With r2SCAN+rVV10, we obtain for the (10-1) surface of C20H4B2F10 [P-1] an E_surf of 0.1 J/m2.

Calculations on a (102)-oriented surface of palladium indium silicide Pd4InSi [Pnma] with r2SCAN yield an E_vac − EF of 4.3 eV.

Calculations on Cd3Te2S [P3m1] with HSE06 yield a calculated minimum direct band gap of 0.99 eV.

Calculations on the strontium manganese arsenide SrMn2As2 [P-3m1] with r2SCAN yield a magnetic moment of 0.0 Bohr magnetons per atom.

Calculations on colquiriite-type CoCaLiF6 with r2SCAN yield an E_f of -3.1 eV atom⁻¹.

With r2SCAN+U, we obtain for the nickel platinum fluoride NiPtF6 [R-3] a r2SCAN+U full-QHA orientation-averaged linear expansion coefficient αL(300 K) of 17.8 ppm/K and a percentage of the positive CTE contribution offset by negative-Grüneisen modes at 300 K (r2SCAN+U) of 0.00 %.

With r2SCAN, we obtain for the (100) surface of NbSiO4 [I41/amd] an IP of 4.3 eV.

With r2SCAN, we obtain for intermetallic SrMg5Sn2 (010) [Immm] an E_vac − EF of 3.1 eV.

Calculations on the iron aluminum silicide FeAl2Si2 [C2/m] with r2SCAN yield a highest magnetic moment on any atom of 0.93 μB, a saturation magnetic polarisation Js of 0.00 T, a magnitude of the spin polarization at the Fermi level of 0.00 % and a lowest energy among non-FM spin configurations, referenced to FM of -11 meV per magnetic atom.

Calculations on the (001) surface of Ba3FeSbO7 [I4mm] with r2SCAN+U (remark: may be polar) yield an E_surf of 0.6 J/m2.

Calculations on the zirconium niobium oxide ZrNb2O6 [P42/mnm] with r2SCAN yield a volumetric mass density of 5.62 g/cm^3, a cohesive energy (E_coh) of 6.97 eV atom⁻¹ and a DOS at the Fermi level of 0.226 per eV per atom.

With r2SCAN, we obtain for intermetallic FeCo4Ni4 [P-3m1] a volumetric mass density of 9.03 g/cm^3, a ΔE vs. competing phases of 71 meV per atom, a cohesive energy (E_coh) of 4.69 eV atom⁻¹ and a DOS at the Fermi level of 0.92 per eV per atom.